Calculated properties

PET-OMat-S (machine-learned potential) gives Sn substituting for Ta in tetragonal TaZnAl2 (space group P4/mmm, tetragonal) (1 in 8) a ΔE_sub of 2.00 eV.